Simulation summary

With Boltzmann equation in r²SCAN+U, we obtain for NdFe3(BO3)4 (R32) a coherence fraction κ$_C$/κ$_L$ at 300 K (r2SCAN+U, BTE) of 14.89 % and a mean phonon Γ/ω (r2SCAN+U, 300 K) of 2.2 %.
Calculations on the tetragonal Y$_5$GaTe$_4$(310) surface (#87) with r²SCAN+rVV10 yield a WF of 3.27 eV.
Calculations on orthorhombic SrAg$_2$Ga (#62) with r²SCAN yield a magnetization M of 0.00 μB/atom.
Calculations on monoclinic Hg$_3$ZrSe$_2$Br$_6$ (#14) with r²SCAN+rVV10 yield a magnetization M of 0.00 μB/atom.
Calculations on monoclinic CoMnV$_4$O$_{12}$ (#12) (temperature: 300) with Boltzmann equation in the hybrid HSE06 yield a mean fractional phonon linewidth ⟨Γ/ω⟩ at T = 300 K from HSE06 of 10.7 %.
With r²SCAN+rVV10, we obtain for orthorhombic Tm$_4$Bi$_3$Te (#65) a density ρ of 10.18 g/cm3, an energy above the lowest-energy combination of other phases of 1 meV atom⁻¹ and a density of states at the Fermi level of 0.24 per eV per atom.
With DD-RSH-CAM with spin-orbit coupling, we obtain for SrWN3 (P21/c) a theoretical minimum direct energy gap less the fundamental gap with the dielectric-dependent range-separated hybrid DD-RSH-CAM of 0.30 eV.
In experiments on ZnS (phase not stated), the cohesive energy is 602 kJ/mol (heats of formation). In experiments on ZnS (wurtzite, P63mc), the density is 4 g/cm³ (specific gravity). Calculations on 10H-zinc(II) sulfide with r²SCAN yield a density ρ of 4.13 g/cm3, an energy above the lowest-energy combination of other phases of -599 meV atom⁻¹ and an atomization energy per atom of 3.19 eV/atom.